Computed values

At the r²SCAN+rVV10 level, an interstitial Mg atom (Mg_{i}) in ordered CdTe0.2Se0.8 (space group P3m1) (remark: with one Cd atom pushed out of its site, may include the filling of a band, with the framework broken) shows a binding energy Eb of one inserted Mg atom of -0.29 eV.
According to r²SCAN+rVV10, the (100) face of ordered Sc2Te2.5Se0.5 (space group C2/m) has a vacuum work function of 4.99 eV.
According to r²SCAN+rVV10, Sr2Ga2GeO7 (space group P-421m) has a rigidity modulus of 46 GPa and a Young's modulus (Y) of 119 GPa.
At the r²SCAN level, interstitial B in monoclinic tridymite (SiO2) (space group Cc) shows a relaxation volume Ω_rel of an interstitial boron atom of 28.0 Å³ and a net cell magnetic moment change ΔM for one added B atom of 1 μB.
At the r²SCAN level, CdGa2Se2S2 (space group C2) shows a crystal density of 4.60 g cm⁻³, a signed distance to the hull of all other phases (positive above) of 3 meV atom⁻¹ and an E_coh per atom of 3.33 eV per atom.
At the HSE06 level, CuMgInTe3 (space group Cm) shows a theoretical lowest direct bandgap of 1.36 eV and a bandgap calculated with spin–orbit coupling (SOC) of 1.18 eV.
At the r²SCAN level, the (103) face of ThCo2Ge2 (space group I4/mmm) shows a γ_surf of 1.34 J/m2.
At the r²SCAN+rVV10 level, Ba3Ti3O8 (space group Cmcm) shows a compression modulus of 126 GPa.
At the r²SCAN level, the (021) face of LiBi3Si2O9 (space group P21/c) (remark: may be polar) shows a γ_surf of 0.56 J/m2.
At the r²SCAN level, the (112) face of TiFeCo4Si2 (space group P4/mmm) shows a vacuum work function of 4.62 eV.
At the r²SCAN+D4 level, the (0001) surface of GeSiTe3 (space group P-31m) shows a γ_surf of 0.14 J/m2.
According to r²SCAN, Pu (plutonium) (space group I4/mmm) has a formation enthalpy of -0.01 eV per atom.
At the DD-r²SCANH with spin-orbit coupling level, CdAl4As4S (space group R3m) shows a smallest vertical gap relative to the band gap Eg, both from DD-r2SCANH of 0.14 eV.
At the PBEsol level, Sc2MgO (space group R-3m) shows a rigidity modulus of 42 GPa and a Young's modulus (Y) of 107 GPa.
At the r²SCAN level, Mg5Tc2 (space group P63/mmc) shows a largest atomic magnetic moment of 1.06 μB, a saturation magnetisation μ_0M_s of 0.00 T, an absolute value of the spin polarization at EF of 0.00 % and an energetic preference for ferromagnetism over the lowest-lying alternative ordering of -30 meV per magnetic atom.
According to r²SCAN, Ni4Cu3Si (space group I4/mmm) has a √⟨v_F²⟩ of 5.54 10⁵ m/s, a plasma energy along the a direction of 4.79 eV, an intraband plasma frequency for b-axis polarisation of 4.79 eV and an unscreened plasma frequency along c of 6.43 eV.